DFT results

1. SiGe (space group F-43m) doped with Sb to 1.5×10²¹ cm⁻³ (6.25% substitution of Si), atomically ordered alloy, neutral dopants on a regular lattice, r2SCAN cell of the dopant-free crystal, SOC off: HSE06 on r2SCAN geometries (remark: not checked against measurements) L-valley offset from the conduction band edge in the undoped material 0.426 eV, L-valley energy relative to the conduction band edge (doped minus undoped) 0.032 eV
2. CCO* → C2* + O* on Mo(321): rev-vdW-DF2 (remark: not checked against measurements) reaction energy at infinite separation of the adsorbed species -1.62 eV
3. TiBr<sub>4</sub>* on Si-terminated C54-TiSi<sub>2</sub>(111): optB88-vdW//rev-vdW-DF2 (remark: the same calculation in rev-vdW-DF2 missed its lab check on binding energies; some starts fell apart, so it may be short-lived) adsorption Gibbs free energy ΔG<sub>ads</sub>(T, p) at T = 200 °C and p = 10 Pa, harmonic approximation 0.33 eV, adsorption Gibbs free energy ΔG<sub>ads</sub>(T, p) at T = 300 °C and p = 10 Pa, harmonic approximation 0.59 eV, adsorption Gibbs free energy ΔG<sub>ads</sub>(T, p) at T = 400 °C and p = 10 Pa, harmonic approximation 0.85 eV
4. complex of one oxygen vacancy and 2 hydrogen atoms near the a-HfO<sub>2</sub>/a-InGaZnO<sub>4</sub> interface, in the amorphous InGaZnO<sub>4</sub>, 2.4 Å away from interface 1: HSE06 hybrid DFT (remark: one site in one model; includes a wider rearrangement of the stack; not checked against measurements) passivation energy gain relative to 2 free H atoms (positive = bound), for charge +1 both with and without the added atoms 5.24 eV, passivation energy gain relative to 2 free H atoms (positive = bound), for charge 0 both with and without the added atoms 4.54 eV
5. single gas-phase pair of neutral I and Os atoms, lowest state found, a positive value means Os is the positive end of the dipole: scalar-relativistic r2SCAN dipole at 1.5 Å internuclear separation -0.44 D, dipole at 1.6 Å internuclear separation 0.37 D, dipole at 1.8 Å internuclear separation 0.50 D, dipole at 2 Å internuclear separation 0.63 D, dipole at 2.2 Å internuclear separation 0.92 D, dipole at 2.4 Å internuclear separation 1.41 D
6. single gas-phase pair of neutral Mg and Rb atoms, lowest electronic state found, head-on collision, vs. center-of-mass energy: scalar-relativistic MP2 (remark: not checked against measurements) turning-point distance for a collision energy of 1 eV 2.758 Å, turning-point distance for a collision energy of 3 eV 2.251 Å, turning-point distance for a collision energy of 10 eV 1.708 Å, turning-point distance for a collision energy of 30 eV 1.345 Å, turning-point distance for a collision energy of 100 eV 0.985 Å, turning-point distance for a collision energy of 300 eV 0.714 Å
7. gas-phase reaction MoCl5 + Si(OH)(NH2)3 → Mo(OSi(NH2)3)Cl4 + HCl, second reactant: a molecular model of a silanol on nitride; surface modeled: silicon nitride: transition-state theory with Eckart tunneling on PBE0-D3(BJ)//ωB97X-D3(BJ) (remark: not checked against measurements; overstated, as the saddle lies below the reactants) common logarithm of the high-pressure limiting rate coefficient in cm³ molecule⁻¹ s⁻¹ at 100 °C -13.4, common logarithm of the high-pressure limiting rate coefficient in cm³ molecule⁻¹ s⁻¹ at 200 °C -13.9, common logarithm of the high-pressure limiting rate coefficient in cm³ molecule⁻¹ s⁻¹ at 300 °C -14.2, common logarithm of the high-pressure limiting rate coefficient in cm³ molecule⁻¹ s⁻¹ at 400 °C -14.4
8. single gas-phase pair of neutral Y and Ta atoms, lowest state found, referenced to the free atoms: scalar-relativistic MP2 (remark: not checked against measurements; lacks spin-orbit coupling, which matters here; less sure, as one determinant describes the pair poorly) interaction energy at a separation of 2.2 Å -2.613 eV
9. non-crystalline In-Zn oxide of metal composition In:Zn = 1:1, In atom (bonded to 6 O at 2.11 to 2.47 Å), defect-free, melt-quenched sample 3: r2SCAN meta-GGA (remark: such values missed their lab check, which had only other elements; a learned potential made the glass) C_Q (e²qQ/h) of ¹¹⁵In 103 MHz, EFG asymmetry parameter η 0.47
10. lone K atom on a substrate-free pristine InSe single layer: r2SCAN+rVV10 (remark: this method missed its lab check; may not be converged) binding energy at the most stable site, relative to the free atom (positive = bound) 1.67 eV, transition-state energy relative to the isolated atom, for passage through the sheet 0.98 eV, energy change on moving one K atom from the bulk to its most stable site -0.75 eV, transition-state energy for passing through the sheet, relative to bulk K 1.90 eV
11. aqueous cleavage of the Si-O bond of SiF3-OSO2OH (a cluster model of SiO2 in sulfuric acid) by HF2⁻, explicit solvation by 3 further H2O, 1 mol dm⁻³ etchant, by an associative mechanism: ωB97M-V/SMD//B3LYP-D4 (remark: this method missed its lab check) Gibbs free energy barrier at 25 °C (largest rise from the reactants or any preceding minimum) 18.0 kJ mol⁻¹, log10 of the Eyring rate constant per bond (s⁻¹) at 25 °C and 1 M etchant 9.6
12. single gas-phase pair of neutral Mg and Nb atoms, lowest state found, referenced to the free atoms: scalar-relativistic Hartree-Fock (remark: not checked against measurements) interaction energy at a separation of 0.5 Å 1002.8 eV, interaction energy at a separation of 0.6 Å 556.4 eV, interaction energy at a separation of 0.7 Å 331.8 eV, interaction energy at a separation of 0.8 Å 213.8 eV, interaction energy at a separation of 0.9 Å 146.2 eV, interaction energy at a separation of 1 Å 100.6 eV
13. 4H-SiC (P63mc), Fe on C's site, 4H polytype, quasi-cubic (k) C site, charge +2, 2 unpaired electrons, Fe relaxed off the site: r2SCAN meta-GGA on-site force constant of Fe along the softest direction 6.9 eV/Å², Fe self-force constant in the principal direction of intermediate stiffness 20.2 eV/Å², Fe self-force constant along the stiffest principal axis 20.4 eV/Å²
14. CH<sub>2</sub>CHCHCH* → CH<sub>2</sub>CHCHC* + H* on Rh(111): RPBE//rev-vdW-DF2 reaction barrier measured from the adsorbed reactant 0.43 eV
15. Gd-doped wurtzite Al<sub>0.67</sub>Sc<sub>0.33</sub>N with Gd on 2.08% of cation sites, fully relaxed, single Al<sub>31</sub>Sc<sub>16</sub>GdN<sub>48</sub> SQS: r2SCAN+rVV10 (remark: this method missed its lab check) ordinary component of the high-frequency dielectric tensor, E ⊥ c 5.06, ε∞ (E ∥ c) 5.27
16. wz-AlN:Ca,Ta with 16.7% Ca and 8.33% Ta as percentages of all cation sites, fully relaxed, single Al<sub>36</sub>Ca<sub>8</sub>Ta<sub>4</sub>N<sub>48</sub> SQS: r2SCAN+rVV10 mean Bader charge on Al atoms 2.49 e, mean Bader charge on Ca atoms 1.43 e, mean Bader charge on Ta atoms 2.47 e, mean Bader charge on N atoms -2.31 e
17. P21/c ZrO<sub>2</sub> co-doped with 12.5% Gd on the cation sublattice and 6.25% F on the anion sublattice, fully relaxed, single Zr<sub>28</sub>Gd<sub>4</sub>O<sub>60</sub>F<sub>4</sub> SQS: HSE06 hybrid DFT (remark: not checked against measurements) average high-frequency dielectric constant ε<sub>∞</sub> 4.31
18. InGaZnO<sub>4</sub> (IGZO) (P2/m), Zn antisite on the In site, cation-ordered model, 6-fold O-coordinated In site, mean neighbour distance 2.19 Å, spin moment 1 μB at charge 0 and 0 μB at charge -1, higher-energy local minimum at charge -1: r2SCAN meta-GGA (remark: such barriers missed their lab check, and real ones can be far lower) classical activation energy for electron capture at charge 0, from the CC diagram 0.50 eV
19. Al(N(CH<sub>3</sub>)<sub>2</sub>)2(C5H5) adsorbed on the mixed Al–Co termination of CoAl(110): rev-vdW-DF2 (remark: the program warned about an electronic state) vibrational zero-point energy change accompanying adsorption 0 eV, sum of net atomic Bader charges over the adsorbate -0.68 e, Δφ on adsorption at 1.6 nm² per adsorbate -0.81 eV, highest harmonic wavenumber of the adsorbate 3082 1/cm
20. wz-AlN:Mg,Ta with 25% Mg and 12.5% Ta as percentages of all cation sites, 0% biaxially strained (0001) film, disorder represented by a single Al<sub>30</sub>Mg<sub>12</sub>Ta<sub>6</sub>N<sub>48</sub> SQS, concerted polarization flip through the flat-layered hexagonal structure: r2SCAN+rVV10 mean displacement of the anion sublattice relative to the cation sublattice 1.147 Å, path-averaged effective charge of an anion -3.01 e
21. amorphous indium gallium zinc oxide with an atomic ratio of In:Ga:Zn = 3:2:1, O atom (bonded to 2 In and 2 Ga; 3.64 Å from the defect) at an O vacancy (charge +2; the missing O was bonded to 2 In and 1 Ga; nearest metals In at 2.2 Å, Ga at 2.3 Å, In at 2.6 Å, In at 3.0 Å and Ga at 3.4 Å): HSE06 on r2SCAN geometries (remark: such values missed their lab check; a learned potential made the glass) C_Q(¹⁷O) 3.12 MHz
22. beta-silicon nitride, Cr substituting for Si: r2SCAN meta-GGA r<sub>min</sub>(Cr–N), charge state q = 0 1.80 Å, off-center displacement of Cr (charge state 0) 0.07 Å, r<sub>min</sub>(Cr–N), charge state q = -1 1.89 Å, off-center displacement of Cr (charge state -1) 0.12 Å, r<sub>min</sub>(Cr–N), charge state q = -2 1.94 Å, off-center displacement of Cr (charge state -2) 0.05 Å
23. amorphous SiO<sub>2</sub> film surface with an areal OH density of 4.1/nm², full inhibitor layer of butyl(dimethylamino)dimethylsilane (bound by SiMe2(nBu)(NMe2) + H* → SiC6H15* + C2H7N), in-plane cell area 1.45 nm², areal density of 2.1 molecules/nm²: r2SCAN+rVV10 (remark: one patch of a glass that a learned potential made; the slab has a lower form) ⟨d(Si–O)⟩ for bonds to the surface 1.68 Å, mean Bader charge of the largest adsorbed fragment of a molecule 0.87 e, inhibitor-induced change in the dipole moment of the cell, relative to the uninhibited surface, positive if its positive end points away from the surface 0.48 e Å
24. amorphous Al<sub>2</sub>O<sub>3</sub> film surface with an areal OH density of 7.2/nm², MoO2Cl2 adsorbed on a full inhibitor layer of hexafluoroacetylacetone (enol) (bound by Hhfac + OH* → C5HO2F6* + H2O; 2.7 per nm²), less one molecule per cell,, surface cell area 1.11 nm²: HSE06-D3(BJ)//r2SCAN+rVV10 (remark: not checked against measurements; one patch of a glass that a learned potential made; the slab has a lower form) molecular E<sub>ads</sub>, negative for exothermic adsorption -0.61 eV
25. single gas-phase pair of neutral Ca and Re atoms, CM-frame energies, classical scattering off the repulsive wall of the lowest electronic state found: scalar-relativistic LDA (remark: not checked against measurements) momentum-transfer cross section at 100 eV 4.09 Å², momentum-transfer cross section at 300 eV 2.61 Å², momentum-transfer cross section at 1000 eV 1.46 Å², momentum-transfer cross section at 3000 eV 0.769 Å²
26. TiC (titanium carbide) (Fm-3m), vacancy-assisted Mn migration, substitutional on the C site, paired with a C vacancy, chemical potentials limited by the elemental phases or spontaneous vacancy formation, competing compounds neglected: RPBE on r2SCAN geometries (remark: the same calculation in r2SCAN missed its lab check; a lower path may be missing; diffusion in real samples may be far faster) Q with thermal equilibrium vacancies (Ti-rich limit) 1.20 eV, Q with thermal equilibrium vacancies (C-rich limit) 1.70 eV
27. polar o-HfO<sub>2</sub> co-doped on the cation sublattice with Ga (12.5%) and Ta (12.5%), fully relaxed, single Hf<sub>24</sub>Ga<sub>4</sub>Ta<sub>4</sub>O<sub>64</sub> SQS: r2SCAN+rVV10 (remark: not checked against measurements) a-axis lattice parameter 5.250 Å, lattice parameter b 4.961 Å, cell parameter c 5.010 Å
28. gas-phase dissociative ionization e⁻ + RuCpEt(CO)2 → RuEt(CO)2 + Cp⁺ + 2 e⁻: r2SCAN-D4//ωB97X-D3(BJ) (remark: not checked against measurements) minimum energy thermochemically required for the reaction at 0 K 11.82 eV
29. amorphous In-Ga oxide (In:Ga = 1:1), O atom (bonded to 2 In and 1 Ga; 3.33 Å from the defect) at an O vacancy (charge 0; the missing O was bonded to 2 In and 1 Ga; nearest metals Ga at 1.7 Å, In at 1.9 Å, In at 2.0 Å, Ga at 3.7 Å and In at 3.7 Å): LAK on r2SCAN geometries (remark: such values missed their lab check; a learned potential made the glass; the structure isn't a minimum in HSE06) C_Q(¹⁷O) 3.52 MHz
30. pristine (0001) facet of hexagonal-phase La<sub>2</sub>O<sub>3</sub>, Cl atom (bonded to 3 La of the surface) of the adsorbed product of the step HfCl4 → HfCl3* + Cl*, adsorption density 0.83 nm⁻²: r2SCAN ΔSCF on r2SCAN+rVV10 geometries (remark: not checked against measurements; the product may have lower forms) initial-state contribution to the Cl 2p3/2 core-level shift relative to Cl bonded to Hf in gas-phase HfCl<sub>4</sub> -2.44 eV
31. PtSi (Pnma), Cl on Si's site: PBEsol + defect scattering theory (remark: not checked against measurements; the crystal distorts easily, so it may depend on the cell) Δρ<sub>0</sub>,avg/c in the dilute limit 52.4 μΩ cm per at.%, a-axis residual resistivity per atomic percent in the dilute limit 54.5 μΩ cm per at.%, residual resistivity increase per at.% of defects along [010], dilute limit 45.1 μΩ cm per at.%, Δρ<sub>0</sub>,c per at.% in the dilute limit 57.6 μΩ cm per at.%
32. gaseous SiH(OH)2, name: hydridodihydroxosilicon: r2SCAN-D4//ωB97X-D3(BJ) (remark: not checked against measurements) first vertical ionization energy 8.19 eV, first adiabatic ionization energy 6.99 eV, vertical electron affinity EA_v 0.26 eV, adiabatic electron affinity 0.92 eV, VDE of the anion 1.64 eV